1. Ta2TiHfN4 in No. 10: RPBE (remark: doubtful: it includes the strain energy of another functional's geometry) E_form -1.09 eV atom⁻¹
2. InSe, 2D slab: r2SCAN+rVV10 calculated lowest direct bandgap 2.118 eV
3. WMoSe2Te2 in No. 156, (2,2) superlattice: PBE+D3(BJ) E_form -0.37 eV atom⁻¹
4. Mn6InGaC2 in Fm-3m, 1 + 1 superlattice: DFT (r2SCAN) total magnetic moment per atom 1.57 μB per atom
5. HfSeTe, sheet: PBE+D3(BJ) density of electronic states g(E) within roughly 0.2 eV on either side of the Fermi level 0.223 states/eV per atom
6. InZnSiN3 in Cc: r2SCAN+D4 electron effective mass m* 0.25 m_0
7. Mo6WNb in No. 47, (1,1) superlattice: DFT (PBE) density of electronic states g(E) within roughly 0.4 eV on either side of the Fermi level 0.544 states/eV per atom
8. NaBiTeSe in P3m1, 2 + 2 superlattice: PET-MAD-S 1.6+D3(BJ) (machine-learned potential) mean atomic volume 36.8 Å3/atom